Calculated properties

- rhombohedral mercury cadmium selenide HgCd$_4$Se$_5$ (No. 160): GW (G0W0@r²SCAN) calculated bandgap 1.0 eV
- monoclinic rubidium sodium uranium telluride Rb$_2$NaUTe$_4$ (No. 10): r²SCAN+rVV10 electron effective mass along b 1.2 m₀, electron effective mass m* along a direction tilted 2° from the reciprocal axis a* 23 m₀
- monoclinic bismuth mercury iodide BiHgI (No. 12): r²SCAN+rVV10 shifted to the HSE06 gap calculated absorption threshold measured from the band-gap energy 0.27 eV, lowest photon energy with direct absorption coefficient α$_{dir}$ ≥ 10 μm⁻¹ 1.85 eV, 589 nm absorption coefficient due to k-conserving transitions 14 per μm, η$_{max}$ of an ideal 0.5 μm thick solar cell (direct transitions only) 22.7 %
- tetragonal barium tantalum oxide Ba$_3$Ta$_2$O$_7$ (No. 139): r²SCAN ε″ (interband, 0.5 eV) 11, ε″ (interband, 0.75 eV) 5.4, ε″ (interband, 1 eV) 15, ε″ (interband, 1.25 eV) 6.9, ε″ (interband, 1.5 eV) 1.6, ε″ (interband, 2 eV) 0.20
- orthorhombic Sn$_3$SbAs$_4$ (No. 65): r²SCAN ε″ (interband, 0.5 eV) 72, ε″ (interband, 0.75 eV) 18, ε″ (interband, 1 eV) 7.9, ε″ (interband, 1.25 eV) 22, ε″ (interband, 1.5 eV) 58, ε″ (interband, 2 eV) 36
- rhombohedral Tl$_2$PbTe$_2$O$_6$ (No. 166): r²SCAN+rVV10 electron mass m* in the basal (ab) plane 1.1 m₀, electron effective mass m$_e$* along the c direction 0.25 m₀
- Sr6SeS5 (C2/m): r²SCAN+rVV10 energy offset between the first and second valence bands 0.00 eV
- orthorhombic cesium beryllium fluoride Cs$_2$BeF$_4$ (No. 62): r²SCAN cesium 5p occupation number per atom 5.9, occupied Cs 5p band center relative to the valence band maximum -4.47 eV, fluorine 2p occupation number per atom 5.7, occupied F 2p band center relative to the valence band maximum -1.01 eV
- Sr3Rh3Si2 (Pnma): r²SCAN average Bader volume of Sr 19.3 Å³, average Bader volume of Rh 27.8 Å³, average Bader volume of Si 18.0 Å³
- monoclinic Ba$_3$Sr$_7$Ga$_4$ intermetallic (No. 12): r²SCAN DOS at the Fermi level 0.70 per eV per atom
- orthorhombic C$_{10}$H$_8$CdN$_6$S$_2$ (No. 64): r²SCAN+rVV10 avg. Bader charge (Cd) 1.32 e, avg. Bader charge (C) 0.55 e, avg. Bader charge (N) -1.37 e, avg. Bader charge (H) 0.12 e, avg. Bader charge (S) 0.22 e
- triclinic C$_{10}$H$_{28}$Cl$_2$N$_2$O$_2$S$_2$ (No. 2): r²SCAN with spin–orbit coupling SOC-induced valence-band spin splitting 0.00 meV, linear-in-k valence-band spin-splitting parameter 0.00 eV Å, spin-orbit-induced spin splitting in the conduction band 0.00 meV, spin-splitting coefficient α for conduction electrons 0.00 eV Å